formula & space group & case & functional & result \\
\hline
Y2CoZn & Fm-3m & neutral Y vacancy, 32-atom cell & PBEsol+DMFT & largest long-lived d-shell local moment in the paramagnetic state 0.614 Bohr magnetons; maximum instantaneous local moment of a d shell 1.560 Bohr magnetons \\
Ta$_{3}$V$_{3}$Si$_{2}$ & R32, no. 155 & - & PBEsol+DMFT & largest long-lived d-shell local moment in the paramagnetic state 0.366 Bohr magnetons; maximum instantaneous local moment of a d shell 1.873 Bohr magnetons; mass enhancement factor 1.236 \\
CuInO$_{3}$ & R3m, no. 160 & F replacing O (site 3 of 3), on 1 of 21 sublattice sites & PBEsol+DMFT & largest long-lived d-shell local moment in the paramagnetic state 0.778 Bohr magnetons; maximum instantaneous local moment of a d shell 1.038 Bohr magnetons \\
LiSrCuF6 & P312 & O substituting for F, 1 in 18 & PBEsol+DMFT & largest long-lived d-shell local moment in the paramagnetic state 1.798 Bohr magnetons; maximum instantaneous local moment of a d shell 1.845 Bohr magnetons \\
BiNiF$_{6}$ & R$\bar{3}$, no. 148 & - & PBEsol+DMFT & largest long-lived d-shell local moment in the paramagnetic state 1.603 Bohr magnetons; maximum instantaneous local moment of a d shell 1.787 Bohr magnetons \\
Fe$_{2}$NiZnN & P4/mmm, no. 123 & Mn replacing Ni, Mn doping level: 25% & PBEsol+DMFT & largest long-lived d-shell local moment in the paramagnetic state 2.940 Bohr magnetons; maximum instantaneous local moment of a d shell 3.247 Bohr magnetons \\
CaCo$_{2}$As$_{2}$ & P4/nmm, no. 129 & (100) facet, 6.1-Å-thick slab & PBEsol+DMFT & largest long-lived d-shell local moment in the paramagnetic state 0.456 Bohr magnetons; maximum instantaneous local moment of a d shell 1.459 Bohr magnetons; mass enhancement factor 1.585 \\
Co$_{2}$PdNi$_{2}$ & I4/mmm, no. 139 & (110) facet, 5.4-Å-thick slab & PBEsol+DMFT & largest long-lived d-shell local moment in the paramagnetic state 1.821 Bohr magnetons; maximum instantaneous local moment of a d shell 1.950 Bohr magnetons \\
Li2MnBr4 & Cmmm & - & PBEsol+DMFT & largest long-lived d-shell local moment in the paramagnetic state 4.871 Bohr magnetons; maximum instantaneous local moment of a d shell 4.883 Bohr magnetons \\
Rb$_{2}$CrCl$_{4}$ & I4/mmm, no. 139 & - & PBEsol+DMFT & largest long-lived d-shell local moment in the paramagnetic state 3.924 Bohr magnetons; maximum instantaneous local moment of a d shell 3.978 Bohr magnetons \\
TiWCo$_{8}$Al$_{2}$ & P3m1, no. 156 & - & PBEsol+DMFT & largest long-lived d-shell local moment in the paramagnetic state 0.476 Bohr magnetons; maximum instantaneous local moment of a d shell 1.611 Bohr magnetons \\
Sc5Cu5O13 & P1 & - & PBEsol+DMFT & largest long-lived d-shell local moment in the paramagnetic state 0.774 Bohr magnetons; maximum instantaneous local moment of a d shell 0.946 Bohr magnetons \\